We ran DD-PBE0 on HSE06 geometries on Si-site Co in sinoite (Si₂N₂O) (charge 0, spin 5/2, about C1 symmetry, nucleus: N with 2 Si at 1.72 Å and 1 Co at 1.81 Å, 1.81 Å from the atom with the most spin) and found that its isotropic hyperfine parameter A_iso of ¹⁴N is 8.91 MHz, its dipolar hyperfine coupling T of ¹⁴N (A∥ = A_iso + 2T) is -2.23 MHz, its ¹⁴N nuclear quadrupole coupling constant is -0.31 MHz and its net unpaired spin inside the atomic Voronoi polyhedron is 0.455 electrons.

When Cd on Ga's site next to In on Ga's site in wurtzite GaN in P63mc (charge 0, spin 1/2, about Cs symmetry, nucleus: N with 3 Ga at 1.94 to 1.95 Å and 1 Cd at 2.25 Å, with the most spin) is calculated with r²SCAN on HSE06 geometries (remark: in a test radical the isotropic part was over 25% off the all-electron value), the isotropic hyperfine parameter A_iso of ¹⁴N is 24.7 MHz and the dipolar hyperfine coupling T of ¹⁴N (A∥ = A_iso + 2T) is 18.2 MHz.

When Al-site Ru in wurtzite AlN in P6₃mc (charge -1, spin 1, about C3v symmetry, nucleus: N with 4 Al at 1.86 to 1.89 Å, 4.8 Å from the atom with the most spin, mean of 6 alike) is calculated with DD-PBE0 on HSE06 geometries (remark: the ground state is unsure), the isotropic hyperfine parameter A_iso of ¹⁴N is 1.18 MHz, the dipolar hyperfine coupling T of ¹⁴N (A∥ = A_iso + 2T) is 0.20 MHz, the ¹⁴N nuclear quadrupole coupling constant is -0.42 MHz and the net unpaired spin inside the atomic Voronoi polyhedron is 0.006 electrons.

When B-site Si paired with a B-on-N antisite defect in h-BN (at the measured lattice, charge 0, spin 1/2, about Cs symmetry, nucleus: N with 3 B at 1.43 to 1.46 Å, 2.54 Å from the atom with the most spin, mean of 2 alike) is calculated with HSE06, the isotropic hyperfine parameter A_iso of ¹⁴N is 1.81 MHz, the dipolar hyperfine coupling T of ¹⁴N (A∥ = A_iso + 2T) is 1.33 MHz, the net unpaired spin inside the atomic Voronoi polyhedron is 0.024 electrons, the s-projected spin magnetization within the atom's PAW sphere is 0.001 electrons and the integrated p spin density inside the atomic PAW sphere is 0.015 electrons.

When interstitial N in wurtzite ZnO in P63mc (charge 0, spin 1/2, about Cs symmetry, nucleus: N with 1 O at 1.36 Å and 2 Zn at 1.93 to 1.94 Å, part of the defect and with the most spin) is calculated with DD-PBE0 on HSE06 geometries, the isotropic hyperfine parameter A_iso of ¹⁴N is 30.5 MHz, the dipolar hyperfine coupling T of ¹⁴N (A∥ = A_iso + 2T) is 38.2 MHz, the ¹⁴N nuclear quadrupole coupling constant is -5.87 MHz and the net unpaired spin inside the atomic Voronoi polyhedron is 0.743 electrons.

When Si-site Ti paired with Si-site C in beta-Si₃N₄ (charge -1, spin 1/2, about Cs symmetry, nucleus: N with 1 C at 1.34 Å, 1 Si at 1.71 Å and 1 Ti at 1.99 Å, 1.99 Å from the atom with the most spin) is calculated with HSE06, the isotropic hyperfine parameter A_iso of ¹⁴N is -2.64 MHz, the dipolar hyperfine coupling T of ¹⁴N (A∥ = A_iso + 2T) is -0.53 MHz, the net unpaired spin inside the atomic Voronoi polyhedron is 0.019 electrons, the s-projected spin magnetization within the atom's PAW sphere is -0.001 electrons and the integrated p spin density inside the atomic PAW sphere is -0.008 electrons.

We ran r²SCAN on HSE06 geometries on Ti-site Y paired with O-site N in anatase TiO₂ in I4₁/amd (charge +1, spin 1/2, about Cs symmetry, nucleus: N with 1 O at 1.34 Å, 2 Ti at 1.98 to 2.13 Å and 1 Y at 2.42 Å, part of the defect and with the most spin) (remark: in a test radical the isotropic part was over 25% off the all-electron value) and found that its isotropic hyperfine parameter A_iso of ¹⁴N is 44.1 MHz and its dipolar hyperfine coupling T of ¹⁴N (A∥ = A_iso + 2T) is 35.5 MHz.

We ran r²SCAN on HSE06 geometries on N on O's site next to N on O's site in ZrSiO4 in I41/amd (charge +1, spin 1/2, about C1 symmetry, nucleus: N with 1 N at 1.36 Å, 1 Si at 1.77 Å and 2 Zr at 2.25 to 2.43 Å, part of the defect, 1.36 Å from the atom with the most spin) (remark: a lower, rearranged state exists; in a test radical the isotropic part was over 25% off the all-electron value) and found that its isotropic hyperfine parameter A_iso of ¹⁴N is 19.1 MHz and its dipolar hyperfine coupling T of ¹⁴N (A∥ = A_iso + 2T) is 12.6 MHz.